Q: What does r2SCAN+U give for BaNiTiO4 [I4/mmm]?
A: The average volume per atom is 13 Å^3/atom.

Q: What does revTPSS give for CaYPt₂ [Cmcm, orthorhombic]?
A: The density ρ is 9.64 g cm⁻³ and the electronic DOS g(E_F) is 0.50 per eV per atom.

Task: estimate the r2SCAN+U+rVV10 result for BiNi₃O₆ [R3, rhombohedral].
Answer: magnetic moment 0.1 μ_B/atom

Q: What does r2SCAN meta-GGA give for GaAlO₃ [P6₃/mmc, hexagonal]?
A: The average volume per atom is 10 Å^3/atom.